- a-InGaZnO (In:Ga:Zn = 2:3:1), O atom (neighbours Ga at 1.86 Å (which has 4 O), Ga at 1.88 Å (3 O), In at 2.27 Å (6 O); 3.26 Å from the defect) at an O vacancy (charge +1; the missing O was bonded to 2 Ga and 1 Zn; nearest metals Ga at 1.8 Å, Zn at 2.1 Å, Ga at 2.2 Å, Zn at 2.8 Å and Ga at 3.2 Å): LAK on r2SCAN geometries (remark: a learned potential made the glass; it may ionize in a larger cell; this form is never the stable one in HSE06) s-orbital spin population in the atom's PAW sphere 0.007 electrons, p-projected spin density integrated over the atomic PAW sphere 0.052 electrons
- adlayer of Me-amd on Si-terminated CoSi2(111), 1.49 nm² cell, Me-amd: N,N'-dimethylacetamidinate: optB88-vdW//rev-vdW-DF2 (remark: not checked against measurements; the surface itself rearranges; the thin slab's top layer has slid) average formation energy per adsorbate at a coverage of 4.0 nm⁻², relative to gas-phase CH4, NH3 and H2 3.54 eV
- zinc blende GaN with B on 16.7% of the cation sites, stress-free, one quasi-random Ga40B8N48 cell: LDA (remark: not checked against measurements) cell length a 4.311 Å
- H⁺ fragment ion production via e⁻ + CHFBrI → CFBrI + H⁺ + 2e⁻ in the gas phase: CCSD(T)//ωB97X-D3(BJ) thermodynamic threshold (T = 0 K) 17.66 eV
- indium gallium zinc oxide [R3m], interstitial Fe atom (Fe_{i}), ordered cell, 1 × 10²⁰ defects per cm³, each with charge +3 and 5 unpaired electrons, no phonon scattering by free carriers: r2SCAN + T-matrix and Boltzmann transport (remark: this method missed its lab check on dopants that give free carriers; the defect's scattering is probably a little low; leaves out scattering by the defect's spin or reorientation; the real, disordered material conducts heat much less well) in-plane (⊥ c) lattice thermal conductivity at 300 K 17.3 W m-1 K-1, c-axis lattice thermal conductivity κ_L at 300 K 14.9 W m-1 K-1
- gas-phase reaction Mo(NEt2)4 → Mo(NHEt)(NEt2)3 + C2H4: transition-state theory on PBE0-D3(BJ) (remark: not checked against measurements) log10[k∞(200 °C)/s⁻¹] -16.4, log10[k∞(300 °C)/s⁻¹] -11.1, log10[k∞(400 °C)/s⁻¹] -7.3
- gaseous Si(NH2)(NMe2)2, name: amidobis(dimethylamido)silicon: binary-encounter-Bethe (BEB) theory on Hartree-Fock orbitals with an ωB97M-V threshold (remark: not checked against measurements) peak electron-impact total ionization cross section (TICS) 21.3 Å², electron energy at the ionization cross section maximum 74 eV
- gaseous BrCl, name: bromine monochloride: ωB97M-V without VV10//ωB97X-D3(BJ) molecular dipole moment 0.53 D